Computed values

Crystal  Case  Functional  Remark  ΔE_ads for the molecularly adsorbed state (negative = stable) [eV]
clean (0001) facet of Ru  trichloro(cyclopentadienyl)hafnium adsorbed on a full inhibitor layer of acetylacetone (enol) (bound by Hacac → C5H7O2* + ½ H2; 2.5 per nm²), less one molecule per cell,, in-plane cell area 1.57 nm²  r2SCAN+rVV10  not checked against measurements  -1.38
amorphous Al₂O₃ with 7.2×10¹⁴ OH/cm²  MoO2Br2 adsorbed on a full inhibitor layer of acetic acid (bound by AcOH + OH* → C2H3O2* + H2O; 5.4 per nm²), in-plane cell area 1.11 nm²  optB88-vdW//r2SCAN+rVV10  not checked against measurements; one patch of a glass that a learned potential made; the reference layer relaxed to a lower form; the slab has a lower form  -0.90
bare Cu(111)  (cyclopentadienyl)tris(dimethylamido)hafnium adsorbed on a full inhibitor layer of 1-hexyne (bound by BuCCH → C6H9* + ½ H2; 6.1 per nm²), 1.48 nm² cell  rev-vdW-DF2//r2SCAN+rVV10  not checked against measurements  -0.42
Si(100) (2×1) reconstructed surface with every dimer atom capped by one H  SiCl4 adsorbed, in-plane cell area 1.18 nm²  ωB97M-V//r2SCAN+rVV10  not checked against measurements  -0.40
amorphous Ta₂O₅ with 4.7×10¹⁴ OH/cm²  H2 adsorbed on a full inhibitor layer of bis(dimethylamino)dimethylsilane (bound by SiMe2(NMe2)2 + H* → SiC4H12N* + C2H7N; 3.1 per nm²), in-plane cell area 1.27 nm²  HSE06-D3(BJ)//r2SCAN+rVV10  r2SCAN+rVV10 missed its lab check on layers' densities and losses; one patch of a glass that a learned potential made; the slab has a lower form  -0.04
amorphous SiO2 with 4.1 OH per nm²  tetrakis(dimethylamido)hafnium adsorbed on a full inhibitor layer of CF3COOH (bound by CF3COOH + OH* → C2O2F3* + H2O; 3.4 per nm²), less one molecule per cell,, 1.45 nm² cell  optB88-vdW//r2SCAN+rVV10  not checked against measurements; one patch of a glass that a learned potential made; the slab has a lower form  -1.00
amorphous Si3N4 with 4.3 NH2 and 4.3 NH per nm²  AlCl3 adsorbed, 1.16 nm² cell  rev-vdW-DF2//r2SCAN+rVV10  not checked against measurements; one patch of a glass that a learned potential made; the slab has a lower form  -2.34
(3 NH₂ + 1 NH₃) per 4 top Al atoms on AlN(0001)  bis(ethylbenzene)molybdenum adsorbed, in-plane cell area 1.00 nm²  HSE06-D3(BJ)//r2SCAN+rVV10  not checked against measurements; a structure isn't fully relaxed; the polar slab has an unscreened field  -0.97